Computed values

Crystal; Space group; Case; Functional; Remark; Result
4H-SiC; -; Sc(Si)-Mg(Si), 4H phase, net charge -1, total spin 1, silicon h site and silicon k site, approximate point group C1; DD-PBE0 on HSE06 geometries; the ground state is unsure; "sum of C atomic spin populations 1.78 electrons; sum of Mg atomic spin populations 0.07 electrons; sum of Sc atomic spin populations 0.08 electrons; sum of Si atomic spin populations 0.07 electrons"
cubic C; Fd-3m; Pd(C) center, q = -1, S = 3/2, approximately Td symmetry; r²SCAN on HSE06 geometries; -; "sum of C atomic spin populations 2.18 electrons; sum of Pd atomic spin populations 0.82 electrons"
sinoite (Si2N2O); -; C(N)-C(N), charge state -1, total spin 1/2, approximate point group C1; DFT-HSE06; -; "sum of C atomic spin populations 0.84 electrons; sum of N atomic spin populations 0.05 electrons; sum of O atomic spin populations 0.04 electrons; sum of Si atomic spin populations 0.06 electrons"
HfZrO4; Pc; C on O's site next to Ti on Hf's site, polar orthorhombic phase, Hf and Zr in alternate (001) planes, charge +1, spin 1/2, on the O site with 2 Hf and 1 Zr at a mean 2.11 Å, about C1 symmetry; DD-PBE0 on HSE06 geometries; this charge is never the stable one; "sum of C atomic spin populations 0.60 electrons; sum of Hf atomic spin populations 0.06 electrons; sum of O atomic spin populations 0.28 electrons; sum of Ti atomic spin populations -0.04 electrons; sum of Zr atomic spin populations 0.10 electrons"
m-HfO2; -; La(Hf)-C(O), S = 1/2 center of charge -2 and roughly C1 symmetry, on the O site coordinated by 4 Hf at 2.20 Å on average; DD-PBE0 on HSE06 geometries; -; "sum of C atomic spin populations 0.71 electrons; sum of Hf atomic spin populations 0.06 electrons; sum of La atomic spin populations 0.09 electrons; sum of O atomic spin populations 0.15 electrons"